At the HSE06 on r2SCAN geometries level, an O atom (bonded to 2 Ga and 2 Zn; 2.82 Å from the defect) at interstitial H (charge +1; as a hydroxyl; nearest metals Zn at 2.2 Å, Ga at 2.4 Å, Zn at 2.4 Å, In at 2.6 Å and In at 2.8 Å) in amorphous In-Ga-Zn oxide (In:Ga:Zn = 2:1:1) (remark: such values missed their lab check; a learned potential made the glass; the sign means little, as η is near 1) shows an oxygen-17 quadrupolar coupling C_Q of 2.44 MHz.
According to DFT-r2SCAN, an O atom (bonded to 3 Ga; 2.62 Å from the defect) at an O vacancy holding one H (charge +1; as H on metal; the missing O was bonded to 1 In, 2 Ga and 1 Zn; nearest metals Ga at 2.0 Å, Ga at 2.2 Å, Zn at 2.2 Å, In at 2.6 Å and Ga at 2.9 Å) in In-Ga-Zn oxide (amorphous, 2:3:1 metal atomic ratio) (remark: such values missed their lab check; a learned potential made the glass; includes a lasting rearrangement of the glass) has an oxygen-17 quadrupolar coupling C_Q of 6.01 MHz and an EFG asymmetry parameter η of 0.35.
At the DFT-r2SCAN level, an O atom (bonded to 4 In; 3.61 Å from the defect) at an O vacancy holding one H (charge -1; as H on metal; the missing O was bonded to 4 In; nearest metals In at 1.7 Å, In at 1.9 Å, In at 2.2 Å, In at 3.1 Å and In at 3.7 Å) in In-Ga-Zn oxide (amorphous, 10:1:1 metal atomic ratio) (remark: such values missed their lab check; a learned potential made the glass; it may ionize in a larger cell; metals trap two of the electrons, and in HSE06 such forms are almost never as stable as charge +1) shows an oxygen-17 quadrupolar coupling C_Q of -0.83 MHz and an EFG asymmetry parameter η of 0.78.
According to HSE06 on r2SCAN geometries, an O atom (bonded to 4 In at 2.12 to 2.22 Å) in amorphous indium-zinc oxide (5:1 In:Zn) (defect-free quenched configuration #1) (remark: such values missed their lab check; a learned potential made the glass) has an oxygen-17 quadrupolar coupling C_Q of 0.77 MHz.
At the HSE06 on r2SCAN geometries level, an O atom (bonded to 1 In and 2 Zn; 3.53 Å from the defect) at an O vacancy (charge 0; the missing O was bonded to 1 Ga and 3 Zn; nearest metals Zn at 1.7 Å, Ga at 1.8 Å, Zn at 2.2 Å, Zn at 3.3 Å and Zn at 3.5 Å) in amorphous InGaZnO4 of low density (5.53 g/cm³) (remark: such values missed their lab check; a learned potential made the glass) shows an oxygen-17 quadrupolar coupling C_Q of 3.76 MHz.
According to LAK on r2SCAN geometries, an O atom (bonded to 1 In and 3 Zn; 3.06 Å from the defect) at an O vacancy holding one H (charge -1; as H on metal; the missing O was bonded to 1 In and 3 Zn; nearest metals In at 1.4 Å, Zn at 1.8 Å, Zn at 2.1 Å, Zn at 2.7 Å and Zn at 3.3 Å) in amorphous In-Zn oxide (In:Zn = 1:3) (remark: such values missed their lab check; a learned potential made the glass; it may ionize in a larger cell; metals trap two of the electrons, and in HSE06 such forms are almost never as stable as charge +1) has an oxygen-17 quadrupolar coupling C_Q of -1.41 MHz.
According to LAK on r2SCAN geometries, an O atom (bonded to 4 Zn; 3.30 Å from the defect) at an O vacancy holding one H (charge -1; as H on metal; the missing O was bonded to 4 Zn; nearest metals Zn at 1.8 Å, Zn at 1.9 Å, Zn at 2.1 Å, Zn at 2.7 Å and Zn at 3.1 Å) in amorphous indium-zinc oxide (1:5 In:Zn) (remark: such values missed their lab check; a learned potential made the glass; it may ionize in a larger cell; metals trap two of the electrons, and in HSE06 such forms are almost never as stable as charge +1) has an oxygen-17 quadrupolar coupling C_Q of 1.87 MHz.
According to HSE06 on r2SCAN geometries, an O atom (bonded to 2 In and 1 Ga; 1.87 Å from the defect) at interstitial H (charge +1; as a hydroxyl; nearest metals In at 2.3 Å, In at 2.6 Å, Zn at 2.6 Å, In at 2.6 Å and In at 2.8 Å) in In-Ga-Zn oxide (amorphous, 4:1:1 metal atomic ratio) (remark: such values missed their lab check; a learned potential made the glass) has an oxygen-17 quadrupolar coupling C_Q of 4.65 MHz.
At the HSE06 on r2SCAN geometries level, an O atom (bonded to 3 In and 1 Zn; 2.56 Å from the defect) at an O vacancy (charge 0; the missing O was bonded to 4 In; nearest metals In at 1.7 Å, In at 2.2 Å, In at 2.3 Å, In at 2.6 Å and Zn at 3.1 Å) in amorphous indium-zinc oxide (1:1 In:Zn) (remark: such values missed their lab check; a learned potential made the glass; includes a lasting rearrangement of the glass) shows an oxygen-17 quadrupolar coupling C_Q of 2.97 MHz.
According to DFT-r2SCAN, an O atom (bonded to 2 In and 1 Ga; 3.66 Å from the defect) at interstitial H (charge +1; as a hydroxyl; nearest metals Ga at 2.5 Å, Ga at 2.6 Å, In at 2.7 Å, In at 3.0 Å and In at 3.0 Å) in amorphous indium-gallium oxide (1:1 In:Ga) (remark: such values missed their lab check; a learned potential made the glass) has an oxygen-17 quadrupolar coupling C_Q of 4.69 MHz and an EFG asymmetry parameter η of 0.87.
At the HSE06 on r2SCAN geometries level, an O atom (neighbours Zn at 1.93 Å (which has 3 O), Zn at 2.02 Å (4 O), In at 2.17 Å (4 O), In at 2.18 Å (5 O); 2.6 Å from the defect) at an O vacancy holding one H (charge +1; as H on metal; the missing O was bonded to 2 In and 1 Zn; nearest metals In at 2.0 Å, Zn at 2.1 Å, In at 2.1 Å, Ga at 3.5 Å and In at 3.5 Å) in In-Ga-Zn oxide (amorphous, 4:2:3 metal atomic ratio) (remark: such values missed their lab check; a learned potential made the glass) shows an oxygen-17 quadrupolar coupling C_Q of -2.41 MHz and an EFG asymmetry parameter η of 0.65.
According to DFT-r2SCAN, an O atom (bonded to 2 In and 2 Zn; 3.24 Å from the defect) at an O vacancy holding one H (charge +1; as H on metal; the missing O was bonded to 3 In; nearest metals In at 2.1 Å, In at 2.1 Å, In at 2.6 Å, In at 3.3 Å and Zn at 3.5 Å) in amorphous In-Ga-Zn oxide (In:Ga:Zn = 2:1:2) (remark: such values missed their lab check; a learned potential made the glass) has an oxygen-17 quadrupolar coupling C_Q of 3.43 MHz and an EFG asymmetry parameter η of 0.32.
At the DFT-r2SCAN level, an O atom (bonded to 3 In and 1 Ga; 3.84 Å from the defect) at interstitial H (charge -1; as a hydroxyl; nearest metals In at 2.7 Å, In at 2.7 Å, In at 2.7 Å, In at 2.8 Å and In at 2.9 Å) in amorphous In-Ga oxide (In:Ga = 3:1) (remark: such values missed their lab check; a learned potential made the glass; it may ionize in a larger cell; metals trap two of the electrons, and in HSE06 such forms are almost never as stable as charge +1) shows an oxygen-17 quadrupolar coupling C_Q of -2.23 MHz and an EFG asymmetry parameter η of 0.08.
At the LAK on r2SCAN geometries level, an O atom (bonded to 4 In at 2.05 to 2.33 Å) in In-Ga-Zn oxide (amorphous, 2:2:1 metal atomic ratio) (defect-free quenched configuration #6) (remark: such values missed their lab check; a learned potential made the glass) shows an oxygen-17 quadrupolar coupling C_Q of 2.10 MHz.
At the LAK on r2SCAN geometries level, an O atom (bonded to 3 Ga; 2.92 Å from the defect) at an O vacancy holding two H (charge +2; as one H on metal and a hydroxyl; the missing O was bonded to 2 In and 1 Ga; nearest metals Ga at 1.8 Å, In at 2.2 Å, In at 2.4 Å, Ga at 3.4 Å and Zn at 3.5 Å) in In-Ga-Zn oxide (amorphous, 3:1:2 metal atomic ratio) (remark: such values missed their lab check; a learned potential made the glass) shows an oxygen-17 quadrupolar coupling C_Q of 5.75 MHz.
At the HSE06 on r2SCAN geometries level, an O atom (bonded to 1 In, 2 Ga and 1 Zn; 3.17 Å from the defect) at an O vacancy holding one H (charge +1; as H on metal; the missing O was bonded to 1 Ga and 3 Zn; nearest metals Zn at 1.7 Å, Zn at 1.9 Å, Zn at 2.2 Å, Ga at 2.9 Å and Zn at 2.9 Å) in In-Ga-Zn oxide (amorphous, 1:3:6 metal atomic ratio) (remark: such values missed their lab check; a learned potential made the glass) shows an oxygen-17 quadrupolar coupling C_Q of 3.79 MHz.
According to DFT-r2SCAN, an O atom (bonded to 4 In; 3.19 Å from the defect) at an O vacancy holding one H (charge +1; as H on metal; the missing O was bonded to 1 In, 2 Ga and 1 Zn; nearest metals Ga at 1.8 Å, In at 2.0 Å, Ga at 2.5 Å, Zn at 2.6 Å and Ga at 3.7 Å) in In-Ga-Zn oxide (amorphous, 1:2:1 metal atomic ratio) (remark: such values missed their lab check; a learned potential made the glass) has an oxygen-17 quadrupolar coupling C_Q of 1.70 MHz and an EFG asymmetry parameter η of 0.60.
At the LAK on r2SCAN geometries level, an O atom (bonded to 1 In and 3 Zn; 3.38 Å from the defect) at an O vacancy (charge 0; the missing O was bonded to 1 In, 1 Ga and 2 Zn; nearest metals Ga at 1.7 Å, In at 1.8 Å, Zn at 1.9 Å, Zn at 2.8 Å and Zn at 2.9 Å) in In-Ga-Zn oxide (amorphous, 5:1:6 metal atomic ratio) (remark: such values missed their lab check; a learned potential made the glass) shows an oxygen-17 quadrupolar coupling C_Q of 2.58 MHz.
According to LAK on r2SCAN geometries, an O atom (bonded to 1 In and 2 Ga at 1.82 to 2.22 Å) in In-Ga-Zn oxide (amorphous, 3:2:1 metal atomic ratio) (defect-free quenched configuration #2) (remark: such values missed their lab check; a learned potential made the glass) has an oxygen-17 quadrupolar coupling C_Q of 5.01 MHz.
At the DFT-r2SCAN level, an O atom (bonded to 1 Ga and 2 Zn; 2.65 Å from the defect) at an O vacancy holding one H (charge -1; as H on metal; the missing O was bonded to 1 Ga and 2 Zn; nearest metals Zn at 2.0 Å, Zn at 2.0 Å, Ga at 2.1 Å, In at 2.6 Å and Ga at 3.3 Å) in In-Ga-Zn oxide (amorphous, 5:1:3 metal atomic ratio) (remark: such values missed their lab check; a learned potential made the glass; metals trap two of the electrons, and in HSE06 such forms are almost never as stable as charge +1) shows an oxygen-17 quadrupolar coupling C_Q of 4.40 MHz and an EFG asymmetry parameter η of 0.48.
According to DFT-r2SCAN, an O atom (bonded to 2 In, 1 Ga and 1 Zn; 3.53 Å from the defect) at an O vacancy holding one H (charge -1; as H on metal; the missing O was bonded to 2 In and 2 Zn; nearest metals In at 1.7 Å, Zn at 1.9 Å, Zn at 2.0 Å, Zn at 2.6 Å and Zn at 3.3 Å) in In-Ga-Zn oxide (amorphous, 1:1:2 metal atomic ratio) (remark: such values missed their lab check; a learned potential made the glass; it may ionize in a larger cell; metals trap two of the electrons, and in HSE06 such forms are almost never as stable as charge +1; includes a lasting rearrangement of the glass) has an oxygen-17 quadrupolar coupling C_Q of -3.82 MHz and an EFG asymmetry parameter η of 0.64.